Computed values

| formula | symmetry | functional | effective density of states in the valence band at 300 K [cm⁻³] | energy offset ΔE to the next same-spin valence band [eV] | separation of the valence-band edges of the two spin channels [eV] |
|---|---|---|---|---|---|
| Mn2CrO5 (manganese chromium oxide) | P2/c, No. 13 | r2SCAN+U | 1.5e+20 | 0.02 | 1.68 |
| C18H20CuN2O4 | P-1, No. 2 | r2SCAN+rVV10 | 1.6e+20 | 0.06 | 0.08 |
| Bi6CoO8(SO4)2 | C2 | r2SCAN+U | 3.1e+20 | 0.50 | 0.49 |
| NaAgVBr6 (sodium silver vanadium bromide) | C2, No. 5 | r2SCAN+U+rVV10 | 1.4e+20 | 0.26 | 0.00 |
| Na2HgF6 (sodium mercury fluoride) | Pnnm, No. 58 | r2SCAN | 2.5e+21 | 0.00 | 0.75 |
| K2SrUTe4 (potassium strontium uranium telluride) | P2/m, No. 10 | r2SCAN+rVV10 | 3.2e+19 | 0.37 | 0.56 |
| CuMg2Ta2O8 (copper magnesium tantalum oxide) | C2/c, No. 15 | r2SCAN | 4.9e+20 | 0.08 | 0.50 |
| Eu2CuGe4O12 | P-1 | r2SCAN | 2.5e+20 | 0.23 | 0.33 |